Computed values

When monoclinic PtGeS4 (#12) is calculated with r²SCAN+rVV10, the volume per atom is 20 Å3/atom.
When CsLiRuCl6 (P312) is calculated with r²SCAN+rVV10, the volume per atom is 30 Å3/atom.
We ran DFT-r2SCAN on monoclinic Au3AgSc (#8) and found that its volume per atom is 18 Å3/atom.
We ran DFT-r2SCAN on tetragonal Ga2InIr2 (#127) and found that its volume per atom is 16 Å3/atom.